Computed values

harmonic transition-state theory on RPBE//rev-vdW-DF2 run on the reaction CHNH2* → CNH2* + H* on Si-terminated NbSi2(10-12) (remark: the surface itself rearranges) finished: log10 of the forward rate constant in s⁻¹ (200 °C) = 6.3, log10 of the forward rate constant in s⁻¹ (300 °C) = 7.5, log10 of the forward rate constant in s⁻¹ (400 °C) = 8.4, log10 of the backward rate constant in s⁻¹ (300 °C, per site at unit coverages) = 6.6
r²SCAN+rVV10 run on Ge(111):H (1 H per top Ge), etch step (*Ge)3GeH + H2O(g) + H2O(g) → (*Ge)2GeH(OH) + *GeH + H2O(g) (H2O breaking the Ge-Ge back bond, with a second H2O as the proton's relay), A_cell = 1.25 nm² finished: lower bound on the transition state's imaginary frequency = 1080 cm-1
rev-vdW-DF2 run on sulfur vacancy in free-standing single-layer 1T-ZrS2 (remark: a shallow level, mostly set by the cell's size; depends on the cell's size; such values missed their lab check) finished: transition level above valence band (+2/+1) = 0.63 eV, transition level below conduction band (+2/+1) = 0.51 eV, transition level relative to the vacuum level (+2/+1) = -5.96 eV, transition level above valence band (+1/0) = 0.94 eV, transition level below conduction band (+1/0) = 0.20 eV, transition level relative to the vacuum level (+1/0) = -5.65 eV
r²SCAN+rVV10 run on isolated Sb atom on free-standing monolayer h-BN with a four-atom hole (one N and its 3 neighbours) passivated by one H on each of its 6 rim atoms, where the adatom comes to rest finished: Bader charge of Sb = 0.04 e, Hirshfeld moment of Sb = 2.78 μB, net spin moment = 3 μB, shortest Sb-H distance = 3.26 Å, shortest Sb-B distance = 3.67 Å
r²SCAN on r²SCAN+rVV10 geometries run on clean rutile TiO2(110) surface finished: electronic dielectric constant (in the middle of a thin slab, along its normal) = 6.1
r²SCAN run on polar orthorhombic Hf0.5Zr0.5O2 containing Ge on 6.25% of cation sites and uncompensated V_O on 3.12% of O sites, σ = 0, Hf15Zr15Ge2O62 SQS (one configuration), monodomain, direction 1 = longest axis, direction 3 = +P defined from the fluorite structure (remark: not checked against measurements) finished: piezoelectric constant e31 = -1.99 C/m², piezoelectric constant e32 = -1.74 C/m², piezoelectric constant e15 = -0.43 C/m², piezoelectric constant e24 = 0.58 C/m²
optB88-vdW on rev-vdW-DF2 geometries run on clean molybdenum (110) surface, ordered monolayer of the carboxylic acid C13H23F3O2 (R-COOH → RCOO* + ½ H2, R = 12,12,12-trifluorododecyl) (remark: this kind of calculation missed its lab check; at one density or more, a carboxylate has bent over, and binds through its carbon too) finished: packing density with the lowest energy per molecule (out of 3.58, 4.09 and 4.77) = 3.58 molecules/nm²
HSE06-D3//r²SCAN+rVV10 run on atomic S adsorbed on α-cristobalite SiO2(101) with 4.9 single silanols per nm², coverage 0.61 per nm², reacted: SOH (with OH from the surface, on Si) (remark: the same calculation in r2SCAN+rVV10 missed its lab check; other products may be lower) finished: reactive adsorption energy from the gas (negative if exothermic) = -1.54 eV